Simulation summary

When the reaction Ti(N(CH3)2)3(Cp)* + H* → Ti(N(CH3)2)2(Cp)* + HN(CH3)2* on Si-terminated C54-TiSi2(111) is calculated with rev-vdW-DF2 (remark: the saddle is only one stage's, and another may be higher; DFT didn't follow the whole path), the TS Ti···N distance (bond cleavage) is 2.04 Å, the N-H separation at the saddle point for the nascent bond is 1.68 Å, the modulus of the imaginary harmonic frequency of the transition structure on a rigid slab is 673 cm-1, the Q_ads^TS (Bader, net) is -0.14 e and the ΔE_ZPE‡ for the forward reaction is -0.10 eV. When the reaction HfCp(OMe)3 → Hf(C5H5)(OMe)2* + OMe* (with one of the surface's OH pulled off it and onto the Hf; HfCp(OMe)3 = (cyclopentadienyl)trimethoxohafnium) on hydroxylated ZrO2(-111) in the monoclinic phase, with 4.5 bridging OH/nm² (1.33 nm² cell, gas at 10 Pa) is calculated with transition-state theory on ωB97M-V//r²SCAN+rVV10 (remark: r2SCAN+rVV10 missed its lab check on sticking probabilities; includes a rearrangement of the surface; the product can fall back, so it assumes a further step that takes 1 s; the product is barely a minimum; with estimated vibrations), the log10 of the net rate per site in s⁻¹ at 150 °C, ignoring competing reactions is -11.6, the log10 of the net rate per site in s⁻¹ at 250 °C, ignoring competing reactions is -9.1, the log10 of the net rate per site in s⁻¹ at 350 °C, ignoring competing reactions is -7.5 and the log10 of the net rate per site in s⁻¹ at 450 °C, ignoring competing reactions is -6.3. When wurtzite AlN doped with In (25% of all cation sites), with the dopants filling adjacent c-planes in sequence (stress-free, Al36In12N48 cell, single domain) is calculated with DFT (LDA) (remark: not checked against measurements), the e33 piezoelectric coefficient is 1.28 C/m2, the e31 piezoelectric coefficient is -0.55 C/m2, the e15 piezoelectric coefficient is -0.44 C/m2 and the e31,f piezoelectric coefficient of a substrate-clamped film is -0.93 C/m2. We ran r²SCAN ΔSCF on r²SCAN+rVV10 geometries on an N atom (bonded to 2 C and Hf; one of 2 alike) of intact adsorbed Hf(NEtMe)4 on dried amorphous SiO2 surface with strained, exposed Si and a free OH density of 1.4 nm⁻² (coverage 0.69 per nm²) (remark: its lab check passed, but had no case like this; one small patch, and a learned potential made the glass; the surface is metastable, as it has a lower form; at best metastable, as a reacted form is lower) and found that its N 1s core-electron binding energy (CEBE) from the adsorbate-free substrate's vacuum level on a scale anchored to one measured line is 403.06 eV. We ran DFT-r2SCAN on C replacing Al in alpha-Al2O3 (neutral, 1 unpaired electron, C relaxed off the site) and found that its interatomic distance from C to each of its 3 nearest O among the neighbours of C and of its original site is 1.41 Å, its C–O stretching force constant for the 3 nearest O atoms among the neighbors of C and of its initial site is 14.5 eV/Å², its interatomic distance between C and the 4th through 6th closest of the oxygen atoms adjacent to it or to its unrelaxed position is 2.61 Å and its C–O stretching force constant for the 4th to 6th nearest O among the neighbors of C and of its initial site is 0.1 eV/Å². When a Ga atom (bonded to 4 O; 2.69 Å from the defect) at interstitial H (charge -1; as H on metal; nearest metals Ga at 1.8 Å, In at 1.9 Å, Ga at 2.7 Å, Zn at 3.0 Å and In at 3.1 Å) in amorphous form of InGaZnO4 is calculated with HSE06 on r²SCAN geometries (remark: such values missed their lab check; a learned potential made the glass; usually not the lowest form at this charge; the sign means little, as η is near 1), the ⁷¹Ga quadrupolar coupling constant C_Q is 19.6 MHz. We ran DFT-r2SCAN on Ga-substituted wurtzite Al0.75Sc0.25N (8.33% cation-site substitution) ((0001) film at +1% biaxial strain, one quasi-random Al32Sc12Ga4N48 cell) (remark: the same calculation in r2SCAN+rVV10 missed its lab check) and found that its εxx^∞ (x ⊥ c) is 4.89 and its ε∞ parallel to c is 5.10. When a Zn atom (with a share of the trapped electrons; neighbours O at 1.98, 2.04 and 2.19 Å; nearest metal Ga at 2.37 Å; 2.45 Å from the defect) at interstitial H (charge -1; as a hydroxyl; nearest metals Ga at 2.3 Å, Zn at 2.5 Å, Ga at 2.8 Å, Zn at 2.8 Å and Ga at 2.9 Å) in amorphous In-Ga-Zn oxide (In:Ga:Zn = 1:3:2) is calculated with LAK ΔSCF on r²SCAN geometries (remark: not checked against measurements; a learned potential made the glass; metals trap two of the electrons, and in HSE06 such forms are almost never as stable as charge +1; without the cell's charged background, about 0.2 eV higher per unit of positive charge), the ΔEB(Zn 2p) with respect to the pristine-film Zn average is 0.04 eV. We ran B2GP-PLYP-D3(BJ)//ωB97X-D3(BJ) on the gas-phase dissociative electron attachment e⁻ + ZrCl3(Me-amd) → ZrCl2(Me-amd)⁻ + Cl (Me-amd: N,N'-dimethylacetamidinato) (remark: not checked against measurements; a ground state's spin is unsure) and found that its minimum energy thermochemically required for the reaction at 0 K is 4.51 eV. We ran transition-state theory on HSE06-D3(BJ)//r²SCAN+rVV10 on the reaction NH2* + H* → NH3(g) (recombinative desorption) at two neighbouring top atoms (Ga-NH2 and Ga-H) on otherwise H-terminated GaN(0001) (H on three top atoms in four, 1.05 nm² cell) (remark: r2SCAN+rVV10 missed its lab check on barriers; the products lie above the transition state; the surface rearranged as it relaxed) and found that its log k (base 10, s⁻¹), 700 °C is 5.3, its log k (base 10, s⁻¹), 900 °C is 6.8 and its log k (base 10, s⁻¹), 1100 °C is 7.8. We ran transition-state theory on r²SCAN+rVV10 on the reaction SiMe3(NHSiMe3) → hmds* + H* (by N-H scission; SiMe3(NHSiMe3) = hexamethyldisilazane) on bare (110) face of molybdenum (1.12 nm² cell, gas at 10 Pa) (remark: this method missed its lab check on sticking probabilities; assumes that the H is carried off; with estimated vibrations) and found that its log10 of the net rate per site in s⁻¹ at 150 °C, ignoring competing reactions is 2.7, its log10 of the net rate per site in s⁻¹ at 250 °C, ignoring competing reactions is 1.8, its log10 of the net rate per site in s⁻¹ at 350 °C, ignoring competing reactions is 1.2 and its log10 of the net rate per site in s⁻¹ at 450 °C, ignoring competing reactions is 0.8. We ran one-shot HSE06 on r²SCAN+rVV10 orbitals and geometries on an unsupported 8-cation-layer HfO2 (112) slab cleaved from the tetragonal P42/nmc phase (indexed on a 3.6 × 3.6 × 5.2 Å cell, with 1 × (O replaced by 2 Cl) on each face per 36 Å² cell) (remark: not checked against measurements; it may have no barrier to the lower form; only metastable; the k-mesh can miss a band edge) and found that its ionization energy averaged over both surfaces is 9.06 eV, its electron affinity E_vac − EC (avg. of both sides) is 3.83 eV and its computed band-gap energy (counting any surface states) is 5.24 eV.